A C atom (in C3H10HfNO2; bonded to 3 H and C) of the adsorbed product of the step O-Hf(NEtMe)2(OH)* + H2O → O-Hf(NEtMe)(OH)2* + HNEtMe (earlier: Hf(NEtMe)4 binds at O-H and loses NEtMe as HNEtMe, then H2O replaces the grafted group's NEtMe with OH, releasing HNEtMe) on (101)-oriented α-cristobalite SiO2 with a single-silanol surface concentration of 4.9 × 10¹⁴ cm⁻² (coverage 0.61 per nm²) was studied in r2SCAN ΔSCF on r2SCAN+rVV10 geometries (remark: not checked against measurements; the product may have lower forms), where its C 1s core-level shift vs. C bound to 3 H and another C in gas-phase TEMAH equals 0.19 eV, its initial-state part of the C 1s shift (relative to C bonded to 3 H and C in gaseous Hf(NEtMe)4) equals 0.56 eV and its final-state (screening) part of the C 1s shift (relative to C bonded to 3 H and C in gaseous Hf(NEtMe)4) equals -0.37 eV.